First-principles data

Formula	Method	Remark	Reaction energy with each species adsorbed separately [eV]
dissociation of Mo(NH3)(CO)4* into Mo(CO)4* and NH3* on Mo/N-terminated β-Mo2N(001)	optB88-vdW//rev-vdW-DF2	this method puts whole depositions too far uphill; a bond is so stretched that an adsorbate may be little more than its pieces; a ligand is bound by another atom than usual; the program warned about an electronic state	0.13
reaction Hf(CH3O)(MeCp)2N* + H* → Hf(MeCp)2N* + CH3OH* on Hf/N-terminated HfN(100)	r²SCAN+rVV10//rev-vdW-DF2	this method puts whole depositions too far uphill; an adsorbate's ring lies on the surface, and has nearly left its metal	1.76